Relaxed structures from a DFT study of these cases:
- the reaction C2H5S* → C2H5* + S* at a full inhibitor layer of diethyl disulfide (bound by Et2S2 → 2 C2H5S*; 2.7 per nm²) on bare Cu(111)
- the reaction C2H5S* → C2H4 + SH* at a full inhibitor layer of diethyl disulfide (bound by Et2S2 → 2 C2H5S*; 2.7 per nm²) on bare Cu(111)

They can include metastable forms and reference structures, such as a clean host or a free molecule. Learned potentials proposed many of the starting structures, and made any amorphous part.

A slab (C16Cu108H40S8), relaxed in r2SCAN+rVV10 with the first 54 atoms held:
172
Lattice="13.0813 0 0 -6.5407 11.3288 0 0 0 27.5" pbc="T T F"
Cu 2.907 0 6
Cu 7.267 0 6
Cu 11.628 0 6
Cu 0.727 1.259 6
Cu 5.087 1.259 6
Cu 9.448 1.259 6
Cu -1.454 2.518 6
Cu 2.907 2.518 6
Cu 7.267 2.518 6
Cu 0.727 3.776 6
Cu 5.087 3.776 6
Cu 9.448 3.776 6
Cu -1.454 5.035 6
Cu 2.907 5.035 6
Cu 7.267 5.035 6
Cu -3.634 6.294 6
Cu 0.727 6.294 6
Cu 5.087 6.294 6
Cu -1.454 7.553 6
Cu 2.907 7.553 6
Cu 7.267 7.553 6
Cu -3.634 8.811 6
Cu 0.727 8.811 6
Cu 5.087 8.811 6
Cu -5.814 10.07 6
Cu -1.453 10.07 6
Cu 2.907 10.07 6
Cu 1.454 0 8.055
Cu 5.814 0 8.055
Cu 10.174 0 8.055
Cu -0.727 1.259 8.055
Cu 3.634 1.259 8.055
Cu 7.994 1.259 8.055
Cu 1.454 2.518 8.055
Cu 5.814 2.518 8.055
Cu 10.174 2.518 8.055
Cu -0.727 3.776 8.055
Cu 3.634 3.776 8.055
Cu 7.994 3.776 8.055
Cu -2.907 5.035 8.055
Cu 1.454 5.035 8.055
Cu 5.814 5.035 8.055
Cu -0.727 6.294 8.055
Cu 3.634 6.294 8.055
Cu 7.994 6.294 8.055
Cu -2.907 7.553 8.055
Cu 1.454 7.553 8.055
Cu 5.814 7.553 8.055
Cu -5.087 8.811 8.055
Cu -0.727 8.811 8.055
Cu 3.634 8.811 8.055
Cu -2.907 10.07 8.055
Cu 1.454 10.07 8.055
Cu 5.814 10.07 8.055
Cu 6.526 1.237 10.081
Cu 2.171 1.255 10.09
Cu 10.887 1.257 10.107
Cu -0.003 2.509 10.148
Cu 4.371 2.507 10.146
Cu 8.718 2.508 10.078
Cu 2.184 3.746 10.091
Cu 6.537 3.776 10.088
Cu 10.891 3.761 10.078
Cu -0.001 5.025 10.079
Cu 4.346 5.015 10.103
Cu -2.194 6.286 10.086
Cu 2.169 6.272 10.111
Cu 6.543 6.277 10.088
Cu -0.009 7.534 10.148
Cu 4.35 7.548 10.125
Cu 8.712 7.527 10.102
Cu -2.177 8.8 10.09
Cu 2.179 8.792 10.082
Cu 6.539 8.802 10.096
Cu 0.004 10.042 10.092
Cu 4.339 10.039 10.113
Cu -4.383 10.072 10.114
Cu -2.191 11.319 10.117
Cu 2.161 11.321 10.138
Cu 6.536 11.313 10.101
Cu 8.715 5.025 10.178
Cu 7.267 2.507 12.043
Cu -1.46 5.012 12.046
Cu 2.948 2.511 12.148
Cu 0.749 3.776 12.142
Cu 2.942 4.983 12.141
Cu 5.085 6.279 12.086
Cu 7.284 7.506 12.113
Cu -3.641 8.827 12.07
Cu 0.762 8.79 12.147
Cu -1.462 10.014 12.126
Cu 5.047 11.323 12.081
Cu 0.659 1.23 12.168
Cu 9.374 1.226 12.172
Cu 5.096 1.288 12.185
Cu -1.411 2.541 12.172
Cu 5.091 3.774 12.188
Cu 9.447 3.753 12.16
Cu 7.283 5.046 12.218
Cu 0.672 6.285 12.174
Cu 9.443 6.288 12.222
Cu 2.905 7.48 12.16
Cu -1.452 7.569 12.178
Cu 5.075 8.794 12.177
Cu 2.882 10.101 12.162
Cu 7.253 10.087 12.195
Cu -3.641 11.318 12.16
Cu 0.687 11.309 12.153
S 2.089 1.268 13.922
S 10.191 2.459 13.921
S 6.516 8.845 13.949
S 5.829 0.104 13.97
S 1.389 5.086 13.965
S -2.355 6.722 14.05
S 2.403 8.76 13.966
S 6.181 4.35 14.068
H 4.553 6.12 14.488
H -3.624 8.731 14.507
H 4.417 10.972 14.598
H -0.728 4.301 14.803
H 7.286 1.777 14.893
H 0.586 7.542 14.953
H 0.295 9.29 15.022
H 12.541 0.231 15.118
C 5.241 5.546 15.12
C -3.053 8.042 15.135
H 7.891 0.143 15.225
C 7.003 0.781 15.236
H 0.584 3.164 15.164
C 0.289 4.216 15.183
C 1.037 8.507 15.193
H -4.75 10.607 15.226
H 8.555 3.617 15.262
H 10.124 4.424 15.301
H -3.07 11.189 15.279
C 2.424 0.158 15.364
C 9.628 3.455 15.382
C 5.185 10.877 15.37
H 5.976 6.239 15.536
H -2.198 8.588 15.543
C 5.656 9.449 15.48
H 4.822 8.762 15.642
H 3.763 4.108 15.737
H 8.32 6.898 15.771
C 4.485 4.79 16.192
C -3.924 7.439 16.217
H 6.388 9.315 16.28
H 4.74 11.202 16.317
C 6.326 0.827 16.59
H 5.448 1.476 16.557
C 0.427 4.83 16.56
H 0.103 5.872 16.559
C 1.6 8.54 16.599
C 2.139 0.88 16.665
H 1.089 1.171 16.737
H 9.47 1.762 16.72
H 11.046 2.559 16.746
C 9.97 2.731 16.667
H 2.328 7.739 16.746
H 2.748 1.783 16.753
H 5.166 4.21 16.819
H 3.939 5.491 16.832
H -3.356 6.744 16.84
H 2.092 9.493 16.808
H 1.46 4.791 16.912
H -4.325 8.226 16.862
H -0.535 11.161 16.907
H 7.014 1.221 17.345
H -0.197 4.283 17.273
H 0.795 8.405 17.328
H 2.372 0.229 17.512
H 9.653 3.328 17.527

A slab (C14Cu108H36S8), relaxed in r2SCAN+rVV10 with the first 54 atoms held:
166
Lattice="13.0813 0 0 -6.5407 11.3288 0 0 0 27.5" pbc="T T F"
Cu 2.907 0 6
Cu 7.267 0 6
Cu 11.628 0 6
Cu 0.727 1.259 6
Cu 5.087 1.259 6
Cu 9.448 1.259 6
Cu -1.454 2.518 6
Cu 2.907 2.518 6
Cu 7.267 2.518 6
Cu 0.727 3.776 6
Cu 5.087 3.776 6
Cu 9.448 3.776 6
Cu -1.454 5.035 6
Cu 2.907 5.035 6
Cu 7.267 5.035 6
Cu -3.634 6.294 6
Cu 0.727 6.294 6
Cu 5.087 6.294 6
Cu -1.454 7.553 6
Cu 2.907 7.553 6
Cu 7.267 7.553 6
Cu -3.634 8.811 6
Cu 0.727 8.811 6
Cu 5.087 8.811 6
Cu -5.814 10.07 6
Cu -1.453 10.07 6
Cu 2.907 10.07 6
Cu 1.454 0 8.055
Cu 5.814 0 8.055
Cu 10.174 0 8.055
Cu -0.727 1.259 8.055
Cu 3.634 1.259 8.055
Cu 7.994 1.259 8.055
Cu 1.454 2.518 8.055
Cu 5.814 2.518 8.055
Cu 10.174 2.518 8.055
Cu -0.727 3.776 8.055
Cu 3.634 3.776 8.055
Cu 7.994 3.776 8.055
Cu -2.907 5.035 8.055
Cu 1.454 5.035 8.055
Cu 5.814 5.035 8.055
Cu -0.727 6.294 8.055
Cu 3.634 6.294 8.055
Cu 7.994 6.294 8.055
Cu -2.907 7.553 8.055
Cu 1.454 7.553 8.055
Cu 5.814 7.553 8.055
Cu -5.087 8.811 8.055
Cu -0.727 8.811 8.055
Cu 3.634 8.811 8.055
Cu -2.907 10.07 8.055
Cu 1.454 10.07 8.055
Cu 5.814 10.07 8.055
Cu 6.525 1.236 10.078
Cu 10.892 1.248 10.099
Cu 2.17 1.256 10.091
Cu 4.37 2.508 10.149
Cu 8.716 2.501 10.074
Cu 2.18 3.744 10.095
Cu 6.535 3.774 10.086
Cu 10.897 3.758 10.073
Cu 0.001 5.024 10.079
Cu 4.344 5.011 10.108
Cu 8.708 5.033 10.146
Cu -2.19 6.286 10.085
Cu 2.168 6.27 10.113
Cu 6.54 6.279 10.086
Cu 4.347 7.547 10.123
Cu 8.715 7.529 10.102
Cu -2.174 8.799 10.096
Cu 2.178 8.794 10.085
Cu 6.538 8.801 10.096
Cu 0.006 10.047 10.095
Cu 4.338 10.037 10.113
Cu -4.382 10.072 10.114
Cu -2.189 11.319 10.118
Cu 6.54 11.313 10.102
Cu 8.71 0 10.15
Cu -0.014 2.504 10.165
Cu -0.01 7.536 10.151
Cu 7.276 2.501 12.041
Cu -1.458 4.997 12.046
Cu 0.737 3.764 12.149
Cu 9.437 3.765 12.095
Cu 2.946 4.972 12.148
Cu 5.085 6.275 12.084
Cu 7.289 7.504 12.111
Cu -3.637 8.824 12.073
Cu 0.763 8.792 12.148
Cu -1.457 10.012 12.135
Cu 5.058 11.306 12.076
Cu 0.656 1.226 12.178
Cu 5.101 1.286 12.183
Cu 9.415 1.256 12.2
Cu -1.452 2.522 12.2
Cu 2.952 2.505 12.154
Cu 5.104 3.768 12.2
Cu 7.284 5.048 12.206
Cu 0.664 6.285 12.169
Cu 9.444 6.28 12.204
Cu 2.903 7.476 12.158
Cu -1.459 7.565 12.194
Cu 5.075 8.785 12.176
Cu 2.888 10.11 12.167
Cu 7.259 10.079 12.196
Cu -3.64 11.317 12.154
Cu 0.709 11.32 12.151
S 2.092 1.266 13.928
S 1.404 5.088 13.947
S 6.509 8.838 13.947
S 5.861 0.109 13.956
S -2.335 6.594 14.033
S 2.417 8.761 13.96
S 10.256 2.35 14.055
S 6.24 4.322 14.071
H 9.599 3.531 14.257
H 4.579 6.065 14.478
H -3.587 8.591 14.577
H 4.421 10.959 14.587
H -0.592 4.02 14.804
H 7.261 1.775 14.984
H 0.615 7.535 14.956
H 0.307 9.28 15.02
H 12.546 0.243 15.089
C 5.246 5.479 15.119
H 7.903 0.143 15.239
C 0.396 4.197 15.228
C -3.088 7.83 15.182
C 1.056 8.504 15.192
H -4.718 10.551 15.153
H -3.037 11.13 15.2
C 2.458 0.095 15.316
C 6.999 0.756 15.272
H 0.891 3.233 15.365
C 5.195 10.89 15.357
C 5.676 9.466 15.484
H 3.758 4.01 15.639
H 5.956 6.165 15.586
H 8.223 6.671 15.559
H -2.255 8.304 15.708
H 4.85 8.777 15.672
C 4.456 4.684 16.139
C -4.057 7.15 16.126
H 6.424 9.351 16.272
H 4.751 11.23 16.298
H -0.225 5.93 16.355
C 0.319 4.997 16.51
C 6.307 0.71 16.617
H 5.412 1.335 16.611
C 1.624 8.547 16.596
C 2.197 0.761 16.652
H -3.555 6.386 16.724
H 2.373 7.765 16.737
H 1.15 1.05 16.756
H 2.81 1.657 16.77
H 5.12 4.092 16.774
H 3.882 5.362 16.778
H -4.502 7.882 16.806
H 2.09 9.511 16.808
H 1.313 5.232 16.897
H -0.53 11.021 16.878
H -0.216 4.418 17.268
H 0.825 8.386 17.327
H 6.977 1.081 17.398
H 2.445 0.072 17.465
